Computed values

CH3NC* + O* → CH2NC* + OH* on Ni(111) | rev-vdW-DF2 (remark: not checked against measurements) | ΔrE for separately adsorbed species 0.62 eV
amorphous Si3N4 with 4.3 NH2 and 4.3 NH per nm², reaction nPrCOOH → C4H7O2* + H* (by O-H scission, opening one of the surface's Si-N bonds; nPrCOOH = butanoic acid), 1.16 nm² cell | rev-vdW-DF2//r2SCAN+rVV10 (remark: not checked against measurements; its edge-sharing tetrahedra may be unusually reactive; one patch of a glass that a learned potential made; the slab has a lower form) | ΔEr for forming the adsorbed products from the non-interacting reactants -1.04 eV
elementary step SiH3CH3* → CH3* + SiH3* on Si-terminated IrSi(011) (b < a < c setting) | r2SCAN+rVV10//rev-vdW-DF2 (remark: not checked against measurements) | ΔrE for separately adsorbed species -1.81 eV
amorphous SiO2 surface with an OH density of 4.1 nm⁻², reaction [C4H9O3P]H* + HfCl4 → [C4H9O3P]HfCl3* + HCl at a full inhibitor layer of butylphosphonic acid (bound by BuPO3H2 + OH* → PC4H10O3* + H2O; 3.4 per nm²), less one molecule per cell,, 1.45 nm² cell | ωB97M-V//r2SCAN+rVV10 (remark: not checked against measurements; one patch of a glass that a learned potential made; the separated products may be too high; the slab has a lower form) | ΔE_rxn (separated reactants → separated products) -1.36 eV
hydroxylated anatase TiO2(001), with 4.7 terminal OH per nm², reaction O-Ti(OiPr)3* + H2O → O-Ti(OH)(OiPr)2* + iPrOH (co-reactant's ligand exchange; following O-H* + Ti(OiPr)4 → O-Ti(OiPr)3* + iPrOH; the grafted Ti is bonded to one O and one OH of the surface), 1.28 nm² cell | rev-vdW-DF2//r2SCAN+rVV10 (remark: not checked against measurements; other bonds change too) | ΔE_rxn from the separated reactants to the separated products 0.34 eV | reaction energy from separated reactants to adsorbed products, before desorption -0.09 eV | energy of desorption of the gaseous product 0.42 eV
H-terminated Si0.75Ge0.25(001)-(2×1), pseudomorphically strained to Si (−1.0%), reaction H* + H* → H2(g) (recombinative desorption) at neighbouring atoms of two dimers in one row (Si-H and Si-H), 2.36 nm² cell | ωB97M-V//r2SCAN+rVV10 (remark: not checked against measurements; one random arrangement of the alloy) | reaction energy to the separated products 2.75 eV | reaction energy ΔE before by-product desorption, products adsorbed 2.70 eV | energy of desorption of the gaseous product 0.05 eV
W(110) + 0.9 O nm⁻² (terrace), etch step *W + *O → WO(g) (the W is an adatom, and takes O from the terrace), 1.13 nm² cell | rev-vdW-DF2//r2SCAN+rVV10 (remark: not checked against measurements) | E_rxn to the adsorbed product state 0.77 eV | ΔE_rxn with the product adsorbed in its lowest-energy form found 0.50 eV
the reaction Mo(CH3)Cp2Cl* → MoCp2Cl* + CH3* on Mo(110) | optB88-vdW//rev-vdW-DF2 (remark: this method puts whole depositions too far uphill) | ΔrE for separately adsorbed species -0.36 eV
surface-fluorinated monoclinic HfO2(-111) (F coverage: 18.3 atoms/nm²), ligand transfer F* + SiCl3(CH3) → Cl* + SiFCl2(CH3), which hands Cl to a top Hf atom (originally bonded to 5 F and 3 O), 1.31 nm² cell | rev-vdW-DF2//r2SCAN+rVV10 (remark: not checked against measurements; the product has a lower form; the starting site has a lower form; the surface is metastable, as it has a lower form) | ΔE_rxn (separated reactants → separated products) 0.81 eV | ΔE_des of the gaseous product 0.84 eV
CH2C_ads → CHC_ads + H_ads on silicon-terminated Mo3Si(110) | RPBE//rev-vdW-DF2 (remark: not checked against measurements) | ΔrE for separately adsorbed species 0.81 eV
SiClOH* → SiOH* + Cl* on the Si-terminated tetragonal WSi2(112) surface | r2SCAN+rVV10//rev-vdW-DF2 (remark: not checked against measurements) | ΔrE for separately adsorbed species -0.24 eV
step from cyclo[C(CHCH3)CHCHCHCH]* and O* (initial state) to cyclo[C(CHCH2)CHCHCHCH]* and OH* (final state) on the Ru(0001) facet | rev-vdW-DF2 (remark: not checked against measurements) | ΔrE for separately adsorbed species 0.32 eV
bare TiN(100) slab, reaction RuCp2 → C10H9Ru* + H* (by C-H scission, on the surface's metal atoms; RuCp2 = bis(cyclopentadienyl)ruthenium) at a full inhibitor layer of aniline (bound by aniline → C6H6N* + ½ H2; 4.5 per nm²), less one molecule per cell,, 1.78 nm² cell | rev-vdW-DF2//r2SCAN+rVV10 (remark: not checked against measurements; other bonds change too) | ΔEr for forming the adsorbed products from the non-interacting reactants -0.05 eV
Si27C18O45H54 model of porous organosilicate glass (SiCOH) with two methyls for every three silicon atoms, reaction Si-O + H2 → Si-H + H-O of one molecule with one Si-O bond, at one 1.62 Å bond picked for a low transition state, with the attacked Si bonded to 3 O and 1 C, and the leaving O to 2 Si at an angle of 136° to the bond | r2SCAN+rVV10 (remark: this method missed its lab check on reaction energies; the glass is a bond-switching model) | reaction energy ΔE referenced to the isolated molecule and the bare glass, negative if favorable 1.30 eV
amorphous Al2O3 surface with an OH density of 7.2 nm⁻², reaction O-H* + SiMe(NMe2)3 → O-SiMe(NMe2)2* + HNMe2 (SiMe(NMe2)3 = tris(dimethylamino)(methyl)silane), 1.11 nm² cell | r2SCAN+rVV10 (remark: not checked against measurements; one patch of a glass that a learned potential made; the gaseous product is hardly bound there; the slab has a lower form) | ΔEr for forming the adsorbed products from the non-interacting reactants -0.53 eV
*SiF → *F + *Si on TiSi2(111) (C54 phase, Si-terminated) | RPBE//rev-vdW-DF2 (remark: not checked against measurements; the surface itself rearranges) | ΔrE for separately adsorbed species -0.05 eV
the reaction BF3* → BF2* + F* on Ir(111) | RPBE//rev-vdW-DF2 (remark: not checked against measurements) | ΔrE for separately adsorbed species 1.04 eV
NiSi(010) surface step NH2(ad) → NH(ad) + H(ad) (Ni/Si-terminated, cell edges b < a < c) | RPBE//rev-vdW-DF2 (remark: not checked against measurements) | ΔrE for separately adsorbed species -0.21 eV
RhCl(CO)2* + Si* → Rh(CO)2* + SiCl* on Rh(111) | rev-vdW-DF2 (remark: this method puts whole depositions too far uphill) | ΔrE for separately adsorbed species -0.30 eV
Al(Me-amd)(CH3)(a) → Al(CH3)(a) + Me-amd(a) over Al3Sc(111) with Al/Sc termination, Me-amd: N,N'-dimethylacetamidinate | optB88-vdW//rev-vdW-DF2 (remark: this method puts whole depositions too far uphill) | ΔrE for separately adsorbed species 0.00 eV
amorphous WO3 surface bearing 4.1 OH groups per square nanometer, a model of the native oxide on W metal, reaction O-H* + MoO2Cl2 → O-MoO2Cl* + HCl at a full inhibitor layer of acetic acid (bound by AcOH + OH* → C2H3O2* + H2O; 3.4 per nm²), 1.46 nm² cell | HSE06-D3(BJ)//r2SCAN+rVV10 (remark: not checked against measurements; one patch of a glass that a learned potential made) | ΔEr for forming the adsorbed products from the non-interacting reactants 0.06 eV | ΔE_rxn (separated reactants → separated products) 0.50 eV
decomposition SiHCl* → SiH* + Cl* over Ni-terminated δ-Ni2Si(100), indexed with b < a < c | RPBE//rev-vdW-DF2 (remark: not checked against measurements) | ΔrE for separately adsorbed species -0.03 eV
(001)-(2×1) surface of Si, clean away from the reaction site, reaction SiH2Cl* → SiH2* + Cl* (decomposition of an adsorbed fragment; the group's Cl moves to a surface Si atom that is three or more bonds from its site, and its Si atom bonds to a surface Si atom that is two bonds from its site) at the two atoms of one dimer (Si-SiH2Cl and Si-Cl), 2.36 nm² cell | rev-vdW-DF2//r2SCAN+rVV10 (remark: not checked against measurements) | reaction energy for forming the product at the most favorable site found -0.73 eV
conversion of adsorbed cyclo[CCHCHCHCH] to adsorbed CHCHCHCHC on NiAl(110) terminated by both Al and Ni | optB88-vdW//rev-vdW-DF2 (remark: not checked against measurements) | ΔrE for separately adsorbed species 0.27 eV